Calculations on adsorbed PFO on Rh(111) with rev-vdW-DF2 yield a smallest bond length between O of the adsorbate and Rh of the surface of 2.18 Å, a smallest bond length between P of the adsorbate and Rh of the surface of 2.24 Å, an O-P bond length of the adsorbed species of 1.55 Å and a P-F bond length of the adsorbed species of 1.59 Å.